First-principles data

Within PBEsol on HSE06 geometries, Ru on Ga's site in zinc-blende GaP in F-43m (charge -1, spin 1, about C3v symmetry, nucleus: Ga with 4 P at 2.37 to 2.38 Å, 3.73 Å from the atom with the most spin, mean of 3 alike) (remark: the ground state is unsure; the isotropic part lacks core polarization) is found to have an isotropic hf interaction constant a of ⁶⁹Ga of -8.76 MHz and an axial hyperfine coupling constant b of ⁶⁹Ga (with A∥ = a + 2b) of -0.47 MHz. Within r²SCAN+rVV10, the etch step (*Si)(*SiF)2SiF + H(g) → Si-H-Si, with the radical bridging the two atoms whose bond has parted (H• breaking the Si-Si chain bond) on slab of Si(110) whose top-layer atoms are each capped with one F (supercell cross-section 1.25 nm²) (remark: its k-points omit Γ, so the gap may be too wide) is found to have a pre-reaction highest occupied energy level of the slab with respect to vacuum of -7.02 eV, an E_LUMO − E_vac of the slab before reaction of -5.02 eV, an E_HOMO − E_vac of the slab (after the step, any gaseous product desorbed) of -5.21 eV and a bottom of the slab's unoccupied states relative to vacuum at the end of the step, with any evolved gas removed of -4.98 eV.